Computed values

Calculations on a vacancy on Se's site in zinc-blende ZnSe (F-43m) (charge +2, no free-carrier scattering, 1e20 defects/cm³) with r2SCAN + T-matrix and Boltzmann transport (remark: this method missed its lab check on dopants that give free carriers; the defect's scattering is probably a little low; a lower structure may have been missed; this charge state may not be the stable one) yield a reduction of the lattice thermal conductivity at 300 K of 48 % and an added thermal resistivity at 300 K of 52 m K/kW.